formula & symmetry & system & method & N(E) within ~0.4 eV of E$_{F}$ [states/eV per atom] \\
\hline
CoNiAs & F-43m, #216 & palladium-on-cobalt substitution (Pd$_{\mathrm{Co}}$), 1 out of 8 & DFT-HSE06 & 0.475 \\